HfCuIn [P63mc] was studied in LDA, where its near-Fermi-level density of states (DOS, window half-width ≈ 0.2 eV) equals 0.264 states/eV per atom. CuInY [#107] was studied in r²SCAN+SOC, where its near-Fermi-level density of states (DOS, window half-width ≈ 0.2 eV) equals 0.566 states/eV per atom and its Fermi-surface average of v$_F$ equals 5.307 10⁵ m/s. Within HSE06, Au$_2$MoMg [#123] is found to have a near-Fermi-level density of states (DOS, window half-width ≈ 0.2 eV) of 0.430 states/eV per atom and a Fermi-surface average of v$_F$ of 6.422 10⁵ m/s. Within optB88-vdW, Y2C electride [R-3m] (-0.8% biaxial strain in the (0001) plane) is found to have a near-Fermi-level density of states (DOS, window half-width ≈ 0.2 eV) of 0.899 states/eV per atom, a Fermi-surface average of v$_F$ of 2.266 10⁵ m/s, a strain energy E$_s$ of 1.773 meV atom⁻¹ and an avg. in-plane stress (+ = tension) of -1.522 GPa. Within PBEsol, B2 AlPd [#221] is found to have a near-Fermi-level density of states (DOS, window half-width ≈ 0.2 eV) of 0.315 states/eV per atom and a Fermi-surface average of v$_F$ of 10.46 10⁵ m/s. Within PBEsol, NiSbO2 [C2221] (+3% uniaxial strain along [100], other dimensions held) is found to have a near-Fermi-level density of states (DOS, window half-width ≈ 0.2 eV) of 0.197 states/eV per atom, a spin polarization near E$_F$ of -73.58 %, a largest on-site spin moment of 0.929 μ_B, a strain energy E$_s$ of 5.060 meV atom⁻¹ and a stress along the uniaxial loading direction (positive for tension) of 3.896 GPa. CuPd$_3$Fe$_2$ [#123] was studied in r²SCAN+rVV10, where its near-Fermi-level density of states (DOS, window half-width ≈ 0.2 eV) equals 0.627 states/eV per atom, its spin polarization near E$_F$ equals -60.00 % and its largest on-site spin moment equals 3.308 μ_B. PtW [#51] was studied in WC (remark: doubtful: the average over energy may be far from the value at the Fermi level itself, and can even change the other way), where its near-Fermi-level density of states (DOS, window half-width ≈ 0.2 eV) equals 0.658 states/eV per atom. Within r2SCAN, RhRuTi$_2$ [#225] is found to have a near-Fermi-level density of states (DOS, window half-width ≈ 0.2 eV) of 0.885 states/eV per atom, a Fermi-surface average of v$_F$ of 3.341 10⁵ m/s, a Drude plasma energy ħω_p averaged over directions of 4.618 eV and a ⟨ρλ⟩ (orientational average) of 9.193 10⁻¹⁶ Ω m². Al$_2$Co$_3$V [#123] was studied in LDA, where its near-Fermi-level density of states (DOS, window half-width ≈ 0.2 eV) equals 0.968 states/eV per atom, its spin polarization near E$_F$ equals 37.38 % and its largest on-site spin moment equals 0.571 μ_B. Within r²SCAN+SOC, AlPdMg$_5$ [#123] is found to have a near-Fermi-level density of states (DOS, window half-width ≈ 0.2 eV) of 0.316 states/eV per atom. Within PBEsol, Pt$_2$Tl$_4$S$_2$TeSe [#8] (on the lattice of Cs4Pt2S2TeSe) is found to have a near-Fermi-level density of states (DOS, window half-width ≈ 0.2 eV) of 0.119 states/eV per atom.